MoVTe$_4$ (space group P$\bar{6}$m2, No. 187) was studied in rev-vdW-DF2, where its lattice parameter along the a axis equals 3.559 Å, its cell parameter along the c axis equals 13.78 Å, its mass density equals 7.225 g/cc and its nearest-neighbor distance averaged over all atoms equals 2.716 Å.